First-principles data

BiIr₄Sb₃Se₄ (R3) by HSEsol (remark: doubtful: it includes the strain energy of another functional's geometry) -> E_mix (ref. IrBiSe and IrSbSe, both P213) 4.642 meV atom⁻¹